Calculated properties

Calculations on the model's 5 W atoms bonded to six W and two O in the electrode in a stack of W(001)/orthorhombic Hf$_{0.5}$Zr$_{0.5}$O$_2$/W(001) stack with 6.0 extra O atoms per nm² with PBEsol on r2SCAN geometries (remark: atoms' shifts narrowly missed their lab check; one small model of the interface; the stack has a lower, rebuilt form) yield an average initial-state W 4f core-electron binding energy shift (ΔCEBE) from the mean line in the electrode interior of 0.60 eV, a minimum initial-state ΔE$_B$(W 4f) relative to the mean E$_B$ inside the electrode of 0.45 eV and a maximum initial-state contribution to the W 4f binding-energy shift, measured from the mean line inside the electrode of 0.77 eV.